First-principles data

DFT-r2SCAN gives ZnRh2O5 in P-1 a net spin moment of 0.00 μB/atom.
r2SCAN+rVV10 gives Si₂S₅ in #2 an average volume per atom of 24.6 Å^3/atom.
DFT-r2SCAN predicts that Ca₂Pt₂O₅ in #14 has an average volume per atom of 12.5 Å^3/atom.
DFT-r2SCAN predicts that CuAu-I-type MnIr has a ΔE for release of Mn(s) of 0.91 eV per Mn atom.
HSEsol predicts that Ag₂MgSiSe₄ in #82 has a theoretical energy band gap of 2.13 eV.
r2SCAN+rVV10 gives LaBiPdS₅ in #26 a theoretical direct gap E_g^dir of 0.20 eV.
r2SCAN+rVV10 gives AgSn₂Bi₃ in #164 an average volume per atom of 31.5 Å^3/atom.
r2SCAN+rVV10 predicts that La₂ZnZrO₆ in #36 has a net spin moment of 0.00 μB/atom.
DFT-r2SCAN gives the (102) fct FePt surface a surface formation energy of 2.23 J m-2.
DFT-r2SCAN predicts that Cu₂Ge₂O₅ in #10 has an average volume per atom of 10.5 Å^3/atom.
PET-OMat, harmonic, on a structure that the potential relaxed and DFT didn't gives Ca₂RuIn in #160 a lowest zone-center optical phonon frequency (MLIP, imaginary shown as negative) of 7 cm-1, a MLIP highest zone-center phonon frequency without the non-analytical correction of 261 cm-1, a phonon ω_min over cell-doubling q (ML potential, < 0 if imaginary) of -24 cm-1, an imaginary soft-mode frequency from an ML potential (most negative value, 0 if none) of -24 cm-1 and a phonon ω_max (MLIP) of 261 cm-1.
DFT-r2SCAN predicts that Ag₂NbSbO₆ in #12 has an average volume per atom of 14.2 Å^3/atom.
r2SCAN+rVV10 gives the (100) surface of Sc5Si2Bi2 in Cmce a surface formation energy of 0.77 J m-2.
DFT-HSE06 gives CuNi₂O₃ in #40 an average volume per atom of 9.4 Å^3/atom.
r2SCAN+rVV10 predicts that GeV3OS4 in P-1 has an average volume per atom of 16.6 Å^3/atom.
DFT-r2SCAN predicts that ZrFeSn2 in Pmma (remark: the magnetic order is undecided) has a largest atom-resolved magnetic moment of 2.88 μB, a volume magnetization μ_0M of 0.39 T, an absolute spin polarisation at the Fermi level of 24 % and an energy gain of the FM state over the most stable alternative spin configuration of 0.0 meV per magnetic atom.
DFT-r2SCAN predicts that LiB3O2N2 in P-4m2 has an incompressibility of 254 GPa.
r2SCAN+rVV10 predicts that Sn₂Ge₂Sb₅ in #191 has a theoretical density of 7.01 g cm⁻³, an energy relative to competing phases of 244 meV per atom, a cohesion energy of 2.99 eV per atom and a DOS(E_F) of 0.54 per eV per atom.
DFT-r2SCAN gives Y5Si2 in C2/m (no spin) an average volume per atom of 27.1 Å^3/atom.
r2SCAN+rVV10 gives Sn(OH)Br in #12 a formation enthalpy of -1.08 eV per atom.
r2SCAN+rVV10 gives TiAuP in Pnma a net spin moment of 0.00 μB/atom.
PBE0 predicts that CaHf(BO3)2 in R3 has a formation enthalpy of -3.07 eV per atom.
DFT-r2SCAN gives NbSiO₄ in #1 an average volume per atom of 13.9 Å^3/atom.
r2SCAN+rVV10 gives TiTa₃S₆ in #182 a theoretical density of 7.30 g cm⁻³, an energy relative to competing phases of -35 meV per atom, a cohesion energy of 6.27 eV per atom and a DOS(E_F) of 0.08 per eV per atom.